HSE06-D3(BJ)//r²SCAN+rVV10 run on AlN(0001), with three F for every four top Al atoms, etch step *AlF2 + HCl(g) → *AlF2-Cl + H (on 1 N) (HCl splitting its H-Cl bond), 1.00 nm² supercell (remark: not checked against measurements; other bonds change too; the polar slab has an unscreened field; the product isn't quite the equation's) finished: ΔE from the separated reactants to the product = -0.80 eV
r²SCAN+rVV10//rev-vdW-DF2 run on dissociation of adsorbed Mo(CH₃)Cl into adsorbed Mo(CH₃) and Cl on Mo(321) (remark: this method puts whole depositions too far uphill) finished: reaction energy for separately adsorbed reactants and products = -0.38 eV
r²SCAN+rVV10//rev-vdW-DF2 run on reaction acac* → CH3C(O)CHC(CH2)O* + H* on Si-terminated CoSi2(111), acac: acetylacetonate (remark: not checked against measurements) finished: reaction energy for separately adsorbed reactants and products = -0.47 eV
RPBE//rev-vdW-DF2 run on the reaction CH3CH* + O* → CH3C* + OH* on Rh(211) (remark: not checked against measurements) finished: reaction energy for separately adsorbed reactants and products = -0.61 eV
optB88-vdW//r²SCAN+rVV10 run on bare W(110), reaction Mo(CO)6 → Mo(CO)5* + CO* at a full inhibitor layer of 3-hexyne (bound by hexyne → C6H9* + ½ H2; 3.4 per nm²), 1.48 nm² cell (remark: not checked against measurements; other bonds change too) finished: reaction energy to the adsorbed products, relative to the separated reactants = 0.77 eV
ωB97M-V//r²SCAN+rVV10 run on hydroxylated monoclinic ZrO₂(1̄11) facet bearing 4.5 bridging OH groups per square nanometer, reaction RuCpEt(CO)2 → Ru(C5H5)Et(CO)* + CO (RuCpEt(CO)2 = dicarbonyl(cyclopentadienyl)(ethyl)ruthenium), surface cell area 1.33 nm² (remark: not checked against measurements) finished: reaction energy to the adsorbed products, relative to the separated reactants = -0.50 eV, ΔE_r for non-interacting reactants going to non-interacting products = -0.01 eV, product desorption energy = 0.49 eV
RPBE//r²SCAN+rVV10 run on H/O/TiN(111) with a full O layer on the next-layer N sites and an H:O ratio of 1:3, H sitting on O, reaction O-H* + AlMe2(OiPr) → O-AlMe2* + iPrOH (AlMe2(OiPr) = isopropoxodimethylaluminium), surface cell area 0.93 nm² (remark: not checked against measurements) finished: reaction energy to the adsorbed products, relative to the separated reactants = -0.92 eV, ΔE_r for non-interacting reactants going to non-interacting products = 0.11 eV, reaction energy between isolated reactants and isolated products, surface annealed = -0.19 eV, product desorption energy = 1.03 eV
rev-vdW-DF2//r²SCAN+rVV10 run on a-SiO₂ with an OH site density of 4.1 sites/nm², reaction O-H* + benzaldehyde → O-(benzaldehyde·H)*, surface cell area 1.45 nm² (remark: not checked against measurements; one patch of a glass that a learned potential made; the slab has a lower form) finished: reaction energy to the adsorbed products relative to the separated reactants (annealed surface) = -0.83 eV
optB88-vdW//rev-vdW-DF2 run on reaction CH3C(CH2)C(CH2)(CH3)O* → dmbd* + O* on Ru(0001), dmbd: 2,3-dimethylbutadiene (remark: not checked against measurements) finished: reaction energy for separately adsorbed reactants and products = -1.21 eV
r²SCAN+rVV10//rev-vdW-DF2 run on dissociation of adsorbed Ti(CH₃)₂ into adsorbed Ti(CH₃) and CH₃ on the Al-terminated Al₃Ti(110) surface (remark: this method puts whole depositions too far uphill) finished: reaction energy for separately adsorbed reactants and products = 0.63 eV
RPBE//rev-vdW-DF2 run on CH₃CH₂CH₂* → CH₃CH₂CH* + H* on the N-terminated ε-TaN(101̄1) surface (remark: not checked against measurements) finished: reaction energy for separately adsorbed reactants and products = -0.51 eV
optB88-vdW//rev-vdW-DF2 run on the reaction N2H4* + F* → NH2NH* + HF* on Ir(111) (remark: not checked against measurements) finished: reaction energy for separately adsorbed reactants and products = -0.20 eV